Calculated properties

Q: What does DD-PBE0 give for F on O's site in amorphous Ga-Zn oxide (Ga:Zn = 1:5) (at an O site originally bonded to Ga at 1.80 Å, Ga at 1.82 Å, Zn at 1.96 Å) (remark: a learned potential made the glass; not checked against measurements; one site in one model; includes a lasting rearrangement of the glass)?
A: The Fermi level, counted upwards from the conduction band minimum, at which the ion takes two electrons and parts into a neutral O vacancy and a distant ion (charge +1) is -0.07 eV.

Q: What does HISS give for Cl_O in low-density a-InGaZnO4 (5.24 g/cm³) (at an O site originally bonded to Ga at 1.82 Å, Ga at 1.89 Å, Zn at 2.03 Å) (remark: a learned potential made the glass; not checked against measurements; one site in one model)?
A: The Fermi level, counted upwards from the conduction band minimum, at which the ion takes two electrons and parts into a neutral O vacancy and a distant ion (charge +1) is 0.65 eV.